DFT results

| compound | symmetry | case | functional | remark | result |
|---|---|---|---|---|---|
| Pt2Sn3 | P63/mmc | structure optimized with r2SCAN | PBEsol + Boltzmann transport with a constant mean free path | the same calculation in r2SCAN missed its lab check; so anisotropic that a polycrystal's value can lie far from the mean | ordinary weak-field Hall coefficient at 295 K (negative if electron-like) (field along a) -0.140 ×10⁻¹⁰ m³/C; ordinary weak-field Hall coefficient at 295 K (negative if electron-like) (field along c) -0.206 ×10⁻¹⁰ m³/C; ordinary weak-field Hall coefficient at 295 K (negative if electron-like) (averaged over directions) -0.162 ×10⁻¹⁰ m³/C |
| a-HfO2/a-SiO2 stack | - | Hf atom (bonded to 6 O at 1.94 to 2.19 Å; 0.2 Å into the amorphous HfO2 from the interface) in a stack | HSE06 ΔSCF | atoms' shifts narrowly missed their lab check; one small model of the interface; the frozen core made Hf's shifts 21% too large in test molecules | core-level Hf 4f binding-energy shift (relative to the mean line inside the amorphous HfO2) -0.10 eV |
| a-Al2O3 with an OH site density of 7.2 sites/nm² | - | reaction O-H* + GaMe3 → O-GaMe2* + CH4 (GaMe3 = trimethylgallium) at a full inhibitor layer of aniline (bound by aniline + OH* → C6H6N* + H2O; 4.5 per nm²), less one molecule per cell,, 10 Pa gas pressure, 1.11 nm² cell | transition-state theory on optB88-vdW//r2SCAN+rVV10 | not checked against measurements; a higher saddle may lie on the way; one patch of a glass that a learned potential made; the slab has a lower form; with estimated vibrations | Arrhenius activation energy of the reaction from the adsorbed state (250 °C) 1.25 eV; log10 of the rate constant of the reaction from the adsorbed state in s⁻¹ (250 °C) -3.5; log10 of the reverse rate constant in s⁻¹ (250 °C) -4.6; log10 of the reaction probability per collision (250 °C) -10.8 |
| N-for-O substitution in amorphous Ga-Zn oxide with 1 Ga to every 5 Zn | - | at an O site with original Zn–O bond lengths of 1.90, 1.95, 1.99 and 2.06 Å | DD-PBE0 | a learned potential made the glass; not checked against measurements, and a related check on crystals missed; one site in one model | transition level below conduction band (+1/-1) 1.72 eV; transition level above valence band (+1/-1) 1.87 eV |
| aqueous cleavage of the Si-C bond of Si(OH)3-C≡CH (a cluster model of a low-k film, as made or after a plasma) by acid hydrolysis with H3O⁺ | - | 3 additional explicit water molecules, 1 M etchant, associative mechanism | LC-ωPBE-D3(BJ)/SMD//B3LYP-D4 | this method missed its lab check; probably too high, as the hydronium must stay beside the bond | Gibbs energy barrier at 25 °C (largest rise from the reactants or any minimum reached first) 155.7 kJ/mol; log10 of the Eyring rate per bond in s⁻¹ (25 °C, 1 mol/L of etchant) -14.5 |
| monoclinic gallium oxide | - | substitutional fluorine on the oxygen site (F_O), O position with three nearest neighbors, two of them octahedral Ga, defect charge +1, 1E20 defects/cc, scattering by mobile carriers not included | PBEsol (partly with r2SCAN force constants) + T-matrix and Boltzmann transport | the same calculation in r2SCAN missed its lab check on dopants that give free carriers; the defect's scattering is probably a little low; the longest shear waves are probably too slow | mean phonon-defect scattering rate from the force-constant change alone (1 THz) 0.10 ns⁻¹ |
| the reaction SiBrCl* → SiBr* + Cl* on Si-terminated tetragonal MoSi2(112) | - | - | rev-vdW-DF2 | not checked against measurements; the surface itself rearranges | reaction energy (each species adsorbed separately) -0.30 eV |
| tetragonal (P4mm) PbTiO3(001) sandwiched between SrO-terminated SrRuO3(001) electrodes under short-circuit conditions | - | 17 cation planes thick, ending in TiO2, cubic perovskite SrRuO3 strained to fit the film, abrupt single-domain model, at the interface that the polarization points away from | r2SCAN+rVV10 | not checked against measurements | distance from the film's outermost cations to the electrode's first plane 2.02 Å; buckling of the electrode's first plane 0.17 Å; Bader charge of the nearer half of the electrode 2.09 e/nm²; mean Bader charge of the film's outermost O -1.29 e; greatest height of the film's O beyond its outermost cations 0.18 Å |
| gas-phase dissociative electron attachment e⁻ + Ir(MeCp)2 → Ir(MeCp) + MeCp⁻ | - | - | r2SCAN-D4//ωB97X-D3(BJ) | not checked against measurements | thermochemical threshold energy at 0 K 2.94 eV |
| RuCp2 adsorbed on bare Ta(110) | - | undissociated, 0.81 molecules/nm² | vdW-DF2 | the same calculation in r2SCAN+rVV10 missed its lab check; partly dissociated, with a bond stretched by over 18% | adsorption energy (negative if bound) -1.28 eV |
| the aqueous conversion of [Ce(SO4)2(H2O)5] (distorted capped square antiprismatic, singlet, ligand bound by 4 sulfuryl O) to [Ce(SO4)2(H2O)6] (capped square antiprismatic, singlet, ligand bound by 3 sulfuryl O) | - | balanced by liquid water; ligand, in any protonation state: sulfate | LC-ωPBE-D3(BJ)/SMD//B3LYP-D4 with no outer waters | not checked against measurements | standard Gibbs energy change at 25 °C 9.1 kJ/mol |
| regular Si-Si bond with added F near the interface of nitrided SiO2 on Si(001) | - | 1.2 Å deep in Si, measured from interface 1 | r2SCAN meta-GGA | one site in one model; shallow levels aren't counted; the defect moves or rebonds away from this site | stable charge with the Fermi level at the VBM of Si 1 e; stable charge with the Fermi level at the CBM of Si -1 e |